NaSmGeO4 in Pnma; hybrid DFT (HSE06) (remark: 4f levels left out); theoretical smallest direct band-gap energy E_g,dir: 5.53 eV; theoretical energy gap including spin-orbit interaction: 5.38 eV
O4SeSi in P2_1/c; r2SCAN+rVV10; mean atomic volume: 14 A^3/atom
CaNbO3 in Pnma; phonons alone in r2SCAN, at 300 K; electron MFP at 300 K from r²SCAN: 6.4 nm
CaO5Sn2 in Cmcm; DFT (r2SCAN); κ_ph,a (300 K, r2SCAN BTE): 5.27 W/(m K); r2SCAN lattice thermal conductivity κ_L in the b direction at 300 K from the phonon Boltzmann equation: 4.29 W/(m K); lattice thermal conductivity along [001] at 300 K obtained by solving the BTE with r2SCAN force constants: 4.44 W/(m K); phonon MFP at 50% of cumulative κ_L at 300 K from the Boltzmann transport equation with r2SCAN: 16.0 nm; lattice contribution to the thermal conductivity at 300 K (directional average, single isotope per element, r2SCAN + BTE): 4.70 W/(m K); proportion of heat-carrying phonon scattering due to four-phonon interactions in an r2SCAN BTE calculation at 300 K: 20.9 %